Within MGGAC, a (110) thin film of Ti3V (about 11 Å thick) is found to have a work function of 3.36 eV.
A neutral Y-on-Ca antisite (next to 3 Ca, 12 Ni and 1 Y) in Ca3YNi8 in Cm (36-atom cell) was studied in PBEsol, where its density of states within about 0.4 eV of the Fermi energy equals 0.830 states/eV per atom.
Nb4MnMo in P2/m, No. 10 was studied in r2SCAN, where its density of states within about 0.4 eV of the Fermi energy equals 0.663 states/eV per atom.
the CsAsF4(100) surface in C2, No. 5 (15.2 Å film) was studied in PBEsol, where its EA equals 2.21 eV.
Within LDA, Al substituting for Zn (site 1 of 2) in MgZn2Te3 in P21 (1 in 8) is found to have a calculated widest band gap in the vicinity of the Fermi level of 1.377 eV and a calculated HOMO-LUMO energy gap ΔE_HL of 0.000 eV.
A neutral missing C atom (site 1 of 5) in TiSi3TaC5 in P3m1, No. 156 (40-atom cell, from the pure elements) was studied in LDA (remark: doubtful: it includes the strain energy of another functional's geometry), where its formation energy equals 0.99 eV.
the HfIrIn(10-10) surface in P-62m, No. 189 (15.5 Å film) was studied in HSEsol, where its density of states within about 0.2 eV of the Fermi energy equals 0.235 states/eV per atom.
The (100) surface of Fe3Al2B2 in Cmmm (4.3 Å film) was studied in r2SCAN, where its net magnetic moment μ equals 1.01 Bohr magnetons per atom.
Within WC, a neutral Zn vacancy (5-fold site) in Ca2Cu4Zn3Al in P-4m2 (30-atom cell, from the pure elements) (remark: doubtful: it includes the strain energy of another functional's geometry) is found to have a formation energy of 1.33 eV.
An ultrathin sheet of PtTeCl2 in P-1, No. 2 (1 layer) was studied in r2SCAN (remark: doubtful: it includes the strain energy of another functional's geometry), where its formation energy equals -0.58 eV per atom.
The (100) surface of YPtAu2 in I4/mmm (8.1 Å film) was studied in SOGGA (remark: doubtful: it includes the strain energy of another functional's geometry), where its γ_surf equals 1.71 J/m².
Within HSE06, a P dopant on a S site (next to 3 Pt) in Sn2PtS2Se4 in P3m1, No. 156 (1 in 8) (remark: doubtful: it includes the strain energy of another functional's geometry) is found to have a substitutional energy of 0.88 eV.
Within HLE17, a (110) thin film of Al2SbBi (about 9 Å thick, with As for the outermost Bi) is found to have an EA of 4.67 eV.
Within BEEF-vdW, the (001) surface of NiSiO3 in C2/c (7.3 Å film) (remark: doubtful: it includes the strain energy of another functional's geometry) is found to have a γ_surf of 1.12 J/m².
V3C in Pnma was studied in SevenNet-0 (machine-learned potential), where its formation energy equals -0.42 eV per atom.
A P dopant on a N site (3-fold site) in Hf3N2O3 in Cmc21, No. 36 (1 in 8) was studied in r2SCAN (remark: doubtful), where its substitutional energy equals 2.80 eV.